Computed values

When the reaction Sc(Me-amd)3(g) + SiHCl3(g) → ScSi(s) + 4 C2H2(g) + 4 HCN(g) + 13/2 H2(g) + N2(g) + 3 HCl(g) (Me-amd: N,N'-dimethylacetamidinate) is calculated with r2SCAN+rVV10//rev-vdW-DF2 (remark: this method missed its lab check, putting depositions too far uphill), the ΔE_el for the reaction is 24.96 eV, the ΔG at 200 °C with each gas at 1 bar is 11.54 eV, the ΔG at 300 °C with each gas at 1 bar is 9.22 eV and the ΔG at 400 °C with each gas at 1 bar is 6.90 eV.
We ran optB88-vdW//rev-vdW-DF2 on the reaction WOCl4(g) + 2 H2(g) → W(s) + 1/2 O2(g) + 4 HCl(g) (remark: this method missed its lab check, putting depositions too far uphill) and found that its ΔE_el for the reaction is 4.10 eV, its ΔG at 200 °C with each gas at 1 bar is 3.01 eV, its ΔG at 300 °C with each gas at 1 bar is 2.79 eV and its ΔG at 400 °C with each gas at 1 bar is 2.57 eV.